{"formula": "a single Au adatom on bare wurtzite ZnO(10-10)", "xc": "rev-vdW-DF2", "remark": "the same calculation in r2SCAN+rVV10 missed its lab check on barriers", "minimum activation energy for surface diffusion by hopping [eV]": 0.185, "ΔE_hop, second easiest direction [eV]": 0.513}
{"formula": "O monomer on the bare WC(0001) surface with W termination", "xc": "r2SCAN+rVV10", "remark": "this method missed its lab check on barriers", "minimum activation energy for surface diffusion by hopping [eV]": 1.053}
{"formula": "individual Re atom on an uncovered MgO(100) substrate", "xc": "DFT (PBEsol)", "remark": "the same calculation in r2SCAN+rVV10 missed its lab check on barriers; assumes that the spin changes freely along the path", "minimum activation energy for surface diffusion by hopping [eV]": 0.674}
{"formula": "individual Al atom on an uncovered GaAs(110) substrate", "xc": "r2SCAN+rVV10", "remark": "this method missed its lab check on barriers", "minimum activation energy for surface diffusion by hopping [eV]": 0.216, "ΔE_hop, second easiest direction [eV]": 0.721}
{"formula": "single Nb adatom on θ-TaN(0001), with a full layer of NH in the places of the next N", "xc": "rev-vdW-DF2", "remark": "the same calculation in r2SCAN+rVV10 missed its lab check on barriers; the adatom is metastable, as it's lower once it enters or rearranges the surface; it has partly or wholly broken a bond of the surface; an idealized termination", "minimum activation energy for surface diffusion by hopping [eV]": 1.961}
{"formula": "Ru/ML-WS₂ (single adatom) at 1.5% biaxial tension", "xc": "rev-vdW-DF2", "remark": "the same calculation in r2SCAN+rVV10 missed its lab check on barriers", "minimum activation energy for surface diffusion by hopping [eV]": 1.106}
{"formula": "single Cu adatom on a single pseudomorphic layer of Ru on Pt(111)", "xc": "RPBE", "remark": "not checked against measurements; the added element's arrangement is assumed", "minimum activation energy for surface diffusion by hopping [eV]": 0.156}
{"formula": "single adsorbed tantalum atom on (111)-oriented aluminum strained 3% in biaxial tension", "xc": "RPBE", "remark": "not checked against measurements", "minimum activation energy for surface diffusion by hopping [eV]": 0.453, "activation barrier for atomic exchange between the adatom and the surface layer [eV]": 0.099}
{"formula": "individual Zr atom on the (111) surface of Rh", "xc": "DFT (PBEsol)", "remark": "the same calculation in r2SCAN+rVV10 missed its lab check on barriers", "minimum activation energy for surface diffusion by hopping [eV]": 0.302}
{"formula": "one Bi adatom on a diamond(111) surface whose top C atoms each carry one H", "xc": "r2SCAN+rVV10", "remark": "this method missed its lab check on barriers; a barrier under about 0.01 eV isn't resolved", "minimum activation energy for surface diffusion by hopping [eV]": 0.000}
{"formula": "a single H adatom on Au(100)", "xc": "RPBE", "remark": "the same calculation in r2SCAN+rVV10 missed its lab check on barriers", "minimum activation energy for surface diffusion by hopping [eV]": 0.242}
{"formula": "individual Cl atom on the (0001) surface of Re", "xc": "DFT (PBEsol)", "remark": "the same calculation in r2SCAN+rVV10 missed its lab check on barriers", "minimum activation energy for surface diffusion by hopping [eV]": 0.302}
{"formula": "a single Fe adatom on bare monoclinic HfO2(-111)", "xc": "rev-vdW-DF2", "remark": "the same calculation in r2SCAN+rVV10 missed its lab check on barriers; the adatom is metastable, as it's lower once it enters or rearranges the surface; it may sink or react before it hops; functionals disagree on its spin", "minimum activation energy for surface diffusion by hopping [eV]": 0.861, "ΔE_hop, second easiest direction [eV]": 0.885}
{"formula": "Co monomer on Mo(110) with a quarter of the first-layer atoms replaced by Cr", "xc": "r2SCAN+rVV10", "remark": "not checked against measurements; functionals disagree on its spin; the added element's arrangement is assumed", "minimum activation energy for surface diffusion by hopping [eV]": 0.399, "activation barrier for atomic exchange between the adatom and the surface layer [eV]": 1.810}
{"formula": "isolated Ga adatom on single-layer MoS₂", "xc": "DFT (PBEsol)", "remark": "the same calculation in r2SCAN+rVV10 missed its lab check on barriers", "minimum activation energy for surface diffusion by hopping [eV]": 0.158}
{"formula": "a single Pt adatom on monolayer 1T-SnS2", "xc": "r2SCAN+rVV10", "remark": "this method missed its lab check on barriers", "minimum activation energy for surface diffusion by hopping [eV]": 1.836}
{"formula": "single Ga atom adsorbed on the H-passivated Si(100)-2×1 surface with one H per dimer atom", "xc": "r2SCAN+rVV10", "remark": "this method missed its lab check on barriers", "minimum activation energy for surface diffusion by hopping [eV]": 0.125, "ΔE_hop, second easiest direction [eV]": 0.268}
{"formula": "a single Cu adatom on two layers of pseudomorphic Mo on Ru(0001)", "xc": "DFT (PBEsol)", "remark": "not checked against measurements; the search for paths was incomplete; a lower route may have been missed; the adatom is partly embedded, or the surface buckles under it; probably depends on the cell's size; the added element's arrangement is assumed", "minimum activation energy for surface diffusion by hopping [eV]": 0.493, "ΔE_hop, second easiest direction [eV]": 0.493}
{"formula": "single adsorbed W atom on W(110) surface-alloyed with Cr to 25% of the top layer", "xc": "r2SCAN+rVV10", "remark": "not checked against measurements; the slab's magnetism may be an artefact; the added element's arrangement is assumed", "minimum activation energy for surface diffusion by hopping [eV]": 1.378}
{"formula": "single Mg adatom on clean NiSi(010) (Pnma setting with b as the shortest axis)", "xc": "RPBE", "remark": "the same calculation in r2SCAN+rVV10 missed its lab check on barriers; probably depends on the cell's size; the thin slab distorts; the surface is metastable, as it has a lower form", "minimum activation energy for surface diffusion by hopping [eV]": 0.536, "ΔE_hop, second easiest direction [eV]": 0.978}
{"formula": "Co monomer on Cu(111) with a quarter of the first-layer atoms replaced by Ge", "xc": "RPBE", "remark": "not checked against measurements; the added element's arrangement is assumed", "minimum activation energy for surface diffusion by hopping [eV]": 0.090, "activation barrier for atomic exchange between the adatom and the surface layer [eV]": 0.346}
{"formula": "a single W adatom on two layers of pseudomorphic Mo on Ta(110)", "xc": "DFT (PBEsol)", "remark": "not checked against measurements; the added element's arrangement is assumed", "minimum activation energy for surface diffusion by hopping [eV]": 0.842}
{"formula": "individual In atom on the (100) surface of Fe", "xc": "r2SCAN+rVV10", "remark": "this method missed its lab check on barriers", "minimum activation energy for surface diffusion by hopping [eV]": 0.527, "activation barrier for atomic exchange between the adatom and the surface layer [eV]": 0.948}
{"formula": "isolated Au adatom on Ti(0001) under 1.5% biaxial compressive strain", "xc": "RPBE", "remark": "not checked against measurements", "minimum activation energy for surface diffusion by hopping [eV]": 0.084}
{"formula": "a single Pt adatom on TiN(111), with a full layer of NH in the places of the next N", "xc": "rev-vdW-DF2", "remark": "the same calculation in r2SCAN+rVV10 missed its lab check on barriers; the adatom is metastable, as it's lower once it enters or rearranges the surface; it has partly or wholly broken a bond of the surface; an idealized termination", "minimum activation energy for surface diffusion by hopping [eV]": 0.146}
{"formula": "single Ti adatom on bare C54-TiSi2(001)", "xc": "r2SCAN+rVV10", "remark": "this method missed its lab check on barriers; the adatom is metastable, as it's lower once it enters or rearranges the surface; it may sink or react before it hops; a lower route may have been missed; probably depends on the cell's size; the thin slab distorts; the surface is metastable, as it has a lower form", "minimum activation energy for surface diffusion by hopping [eV]": 0.788}
{"formula": "individual Ga atom on the (100) surface of Pd", "xc": "r2SCAN+rVV10", "remark": "this method missed its lab check on barriers; the slab's magnetism may be an artefact", "minimum activation energy for surface diffusion by hopping [eV]": 0.938, "activation barrier for atomic exchange between the adatom and the surface layer [eV]": 0.755}
{"formula": "a single Os adatom on Ir(100)", "xc": "DFT (PBEsol)", "remark": "the same calculation in r2SCAN+rVV10 missed its lab check on barriers", "minimum activation energy for surface diffusion by hopping [eV]": 1.437, "activation barrier for atomic exchange between the adatom and the surface layer [eV]": 0.675}
{"formula": "individual O atom on an uncovered GaN(101̄0) substrate", "xc": "DFT (PBEsol)", "remark": "the same calculation in r2SCAN+rVV10 missed its lab check on barriers; the program warned about an electronic state", "minimum activation energy for surface diffusion by hopping [eV]": 1.641}